First-principles data

MoCl5 adsorbed on a full inhibitor layer of aniline (bound by aniline + OH* → C6H6N* + H2O; 4.2 per nm²) on Cu$_2$O(100) slab with 5.6 bridge-bonded OH per nm² (native Cu oxide model) (1.43 nm² surface unit cell) was studied in optB88-vdW//r2SCAN+rVV10 (remark: not checked against measurements; the adsorbed precursor is ionized, so this holds only at about one per cell), where its energy of molecular adsorption, with negative values meaning bound equals -0.99 eV.